Simulation summary

Formula; Symmetry; Method; Volume per atom [A^3/atom]
V₉Au₂Al; Pmmm; r2SCAN; 14.4